| crystal | case | functional | remark | result |
|---|---|---|---|---|
| the reaction NH3* + Cl* → NH2* + HCl* on Al-terminated D023-ZrAl3(110) | - | rev-vdW-DF2 | - | d(N–H) at the transition state for the bond being cleaved 1.74 Å; length of the forming H-Cl bond in the transition state 1.38 Å; abs(ν_imag) at the TS, rigid slab 275 cm⁻¹; net charge on the adsorbate at the saddle point (Bader partitioning) -0.85 e; zero-point energy correction to the forward activation energy -0.15 eV |
| NH3* → NH2* + H* on Ru(0001) precovered with 9.8 CO/nm² | 1.02 nm² cell | rev-vdW-DF2 | - | d(N–H) at the transition state for the bond being cleaved 1.63 Å; abs(ν_imag) at the TS, rigid slab 1053 cm⁻¹; net charge on the adsorbate at the saddle point (Bader partitioning) -0.12 e; zero-point energy correction to the forward activation energy -0.26 eV |
| NH decomposition (NH* → H* + N*) over Rh(211) already covered by 9.4 NH per nm² | 1.07 nm² cell | rev-vdW-DF2 | - | d(N–H) at the transition state for the bond being cleaved 1.43 Å; abs(ν_imag) at the TS, rigid slab 927 cm⁻¹; net charge on the adsorbate at the saddle point (Bader partitioning) -0.59 e; zero-point energy correction to the forward activation energy -0.16 eV |
| reaction Hf(NH3)Cp2* → Hf(NH2)Cp2* + H* on Hf/N-terminated HfN(100) | - | rev-vdW-DF2 | the barrier may be far too high, as the path may not begin at the reactant's lowest pose; DFT didn't follow the whole path | d(N–H) at the transition state for the bond being cleaved 1.37 Å; abs(ν_imag) at the TS, rigid slab 1465 cm⁻¹; net charge on the adsorbate at the saddle point (Bader partitioning) -0.87 e; zero-point energy correction to the forward activation energy -0.18 eV |